Computed values

NiPdGe (P-62m)
functional: r2SCAN
volume: 13 Å3/atom

B1 RbF
functional: r2SCAN
theoretical density: 3.88 g cm⁻³
E_hull (compound itself excluded from the hull): -527 meV atom⁻¹
energy of cohesion: 3.68 eV atom⁻¹
expt.: density 3.843 g/cm³ (rock salt, polycrystal), cohesive energy 3.54 eV per atom (NaCl structure)

Pa2Ru2Sn (P4/mbm), compare: mixture
functional: PBEsol
PBEsol band gap: 0.00 eV

Ba3CoO4 (P21/m)
functional: r2SCAN+U
net spin moment: 0.4 Bohr magnetons per atom